Simulation summary

According to r2SCAN+U, Ca$_{3}$FeO$_{6}$Rh (space group R$\bar{3}$c) has a K$_{0}$ of 136 GPa. According to r2SCAN+U, CoO$_{4}$Ru (space group I4$_{1}$md) has a K$_{0}$ of 255 GPa. According to r2SCAN+rVV10, Mo$_{6}$Se$_{6}$Sr (space group P$\bar{6}$) has a K$_{0}$ of 50 GPa. At the r2SCAN+rVV10 level, anti-Ruddlesden-Popper Ca4Sb2O (space group I4/mmm) shows a K$_{0}$ of 55 GPa.